{"compound": "In2PSb", "space_group": "R-3m", "system": "(11-20) surface, 4.0 Å film", "method": "PBE", "mean nearest-neighbour (NN) spacing [angstrom]": 2.637, "distance between the top and bottom atomic planes of the slab [angstrom]": 2.863, "minimum interatomic distance [angstrom]": 2.567}
{"compound": "LaHg2(11-20) surface", "space_group": "P6/mmm", "system": "7.5 Å thick layer", "method": "PBEsol", "mean nearest-neighbour (NN) spacing [angstrom]": 3.058, "distance between the top and bottom atomic planes of the slab [angstrom]": 5.288}
{"compound": "zinc-blende GaP(110) surface", "system": "17.3 Å thick layer", "method": "PBEsol", "mean nearest-neighbour (NN) spacing [angstrom]": 2.342, "distance between the top and bottom atomic planes of the slab [angstrom]": 15.81, "minimum interatomic distance [angstrom]": 2.318}
{"compound": "TiTaW2(010) surface", "space_group": "Cmm2", "system": "4.6 Å thick layer", "method": "PBE", "mean nearest-neighbour (NN) spacing [angstrom]": 2.646, "distance between the top and bottom atomic planes of the slab [angstrom]": 2.302, "minimum interatomic distance [angstrom]": 2.532}
{"compound": "RhSi(010) surface", "space_group": "P21/c", "system": "6.9 Å thick layer", "method": "PBE", "mean nearest-neighbour (NN) spacing [angstrom]": 2.382, "distance between the top and bottom atomic planes of the slab [angstrom]": 5.215, "minimum interatomic distance [angstrom]": 2.344}
{"compound": "PbCl2-type CaF2(010) surface", "system": "7.1 Å thick layer", "method": "PBEsol", "mean nearest-neighbour (NN) spacing [angstrom]": 2.240, "distance between the top and bottom atomic planes of the slab [angstrom]": 6.088, "minimum interatomic distance [angstrom]": 2.225}
{"compound": "hcp Ru", "space_group": "P63/mmc", "system": "(0001) surface, 6.4 Å film", "method": "PBEsol", "mean nearest-neighbour (NN) spacing [angstrom]": 2.571, "distance between the top and bottom atomic planes of the slab [angstrom]": 4.098, "minimum interatomic distance [angstrom]": 2.571}
{"compound": "SnPtS4", "space_group": "C2/m", "system": "two-dimensional structure, 2-layer stack", "method": "rev-vdW-DF2", "mean nearest-neighbour (NN) spacing [angstrom]": 2.436, "vertical height h between the lowest and highest atoms [angstrom]": 8.399, "mean layer spacing [angstrom]": 5.569}
{"compound": "ZrTiSe2Te2", "space_group": "Pm", "system": "two-dimensional structure, 3-layer stack", "method": "PBE+D3(BJ)", "mean nearest-neighbour (NN) spacing [angstrom]": 2.651, "vertical height h between the lowest and highest atoms [angstrom]": 16.00, "mean layer spacing [angstrom]": 6.287}
{"compound": "MgCdSTe(11-20) surface", "space_group": "P3m1", "system": "6.5 Å thick layer", "method": "PBEsol", "mean nearest-neighbour (NN) spacing [angstrom]": 2.506, "distance between the top and bottom atomic planes of the slab [angstrom]": 4.970, "minimum interatomic distance [angstrom]": 2.368}
{"compound": "Cu2Al3(010) surface", "space_group": "C2/m", "system": "4.4 Å thick layer", "method": "PBEsol", "mean nearest-neighbour (NN) spacing [angstrom]": 2.549, "distance between the top and bottom atomic planes of the slab [angstrom]": 3.480, "minimum interatomic distance [angstrom]": 2.540}
{"compound": "InGa3Se4", "space_group": "Cm", "system": "two-dimensional structure, 1-layer-thick film", "method": "r2SCAN+D3(BJ)", "mean nearest-neighbour (NN) spacing [angstrom]": 2.475, "vertical height h between the lowest and highest atoms [angstrom]": 5.045, "length of lattice vector a [angstrom]": 3.812, "b-axis lattice constant [angstrom]": 6.617}
{"compound": "AgCuS", "space_group": "Cmcm", "system": "(100) surface, 5.8 Å film", "method": "PBEsol", "mean nearest-neighbour (NN) spacing [angstrom]": 2.261, "distance between the top and bottom atomic planes of the slab [angstrom]": 4.484, "minimum interatomic distance [angstrom]": 2.150}
{"compound": "Mg5S3Se2(11-20) surface", "space_group": "R3m", "system": "6.2 Å thick layer", "method": "PBE", "mean nearest-neighbour (NN) spacing [angstrom]": 2.432, "distance between the top and bottom atomic planes of the slab [angstrom]": 4.532, "minimum interatomic distance [angstrom]": 2.373}
{"compound": "Hf3ZrN4(010) surface", "space_group": "C2/m", "system": "4.8 Å thick layer", "method": "r2SCAN", "mean nearest-neighbour (NN) spacing [angstrom]": 2.182, "distance between the top and bottom atomic planes of the slab [angstrom]": 3.092, "minimum interatomic distance [angstrom]": 2.149}
{"compound": "LiGaO2(110) surface", "space_group": "P4/mmm", "system": "4.2 Å thick layer", "method": "PBE", "mean nearest-neighbour (NN) spacing [angstrom]": 1.972, "distance between the top and bottom atomic planes of the slab [angstrom]": 3.130, "minimum interatomic distance [angstrom]": 1.941}
{"compound": "MoSe2", "space_group": "P21/m", "system": "two-dimensional structure, 1-layer-thick film", "method": "r2SCAN+D3(BJ)", "mean nearest-neighbour (NN) spacing [angstrom]": 2.535, "vertical height h between the lowest and highest atoms [angstrom]": 3.718, "length of lattice vector a [angstrom]": 3.278, "b-axis lattice constant [angstrom]": 5.922}
{"compound": "HfNbC2", "space_group": "P4/mmm", "system": "(110) surface, 6.8 Å film", "method": "r2SCAN", "mean nearest-neighbour (NN) spacing [angstrom]": 2.218, "distance between the top and bottom atomic planes of the slab [angstrom]": 4.602, "minimum interatomic distance [angstrom]": 2.101}
{"compound": "HgCd2SeTe2", "space_group": "I-4m2", "system": "(100) surface, 6.9 Å film", "method": "PBE", "mean nearest-neighbour (NN) spacing [angstrom]": 2.744, "distance between the top and bottom atomic planes of the slab [angstrom]": 5.087, "minimum interatomic distance [angstrom]": 2.647}
{"compound": "Mo3WS4Se4", "system": "two-dimensional structure", "method": "PBEsol", "mean nearest-neighbour (NN) spacing [angstrom]": 2.434, "vertical height h between the lowest and highest atoms [angstrom]": 3.230, "length of lattice vector a [angstrom]": 6.411, "mean W–neighbor distance (6 nearest neighbors) [angstrom]": 2.457, "mean Mo–neighbor distance (6 nearest neighbors) [angstrom]": 2.456}
{"compound": "GaAs", "system": "(110) slab, around 10 angstroms thick, outermost arsenic swapped out for phosphorus", "method": "PBE", "mean nearest-neighbour (NN) spacing [angstrom]": 2.431, "vertical height h between the lowest and highest atoms [angstrom]": 8.278, "nearest-neighbor distance between a substituted site and the rest of the film [angstrom]": 2.394}
{"compound": "YCu2Ge2", "space_group": "I4/mmm", "system": "(100) surface, 4.0 Å film", "method": "PBEsol", "mean nearest-neighbour (NN) spacing [angstrom]": 2.508, "distance between the top and bottom atomic planes of the slab [angstrom]": 2.526, "minimum interatomic distance [angstrom]": 2.401}
{"compound": "Mg4PdZn(100) surface", "space_group": "C2/m", "system": "10.0 Å thick layer", "method": "PBE", "mean nearest-neighbour (NN) spacing [angstrom]": 2.775, "distance between the top and bottom atomic planes of the slab [angstrom]": 8.227, "minimum interatomic distance [angstrom]": 2.750}
{"compound": "TaS2", "space_group": "R-3m", "system": "two-dimensional structure, 4-layer stack", "method": "PBE+D3(BJ)", "mean nearest-neighbour (NN) spacing [angstrom]": 2.466, "vertical height h between the lowest and highest atoms [angstrom]": 20.92, "mean layer spacing [angstrom]": 5.944}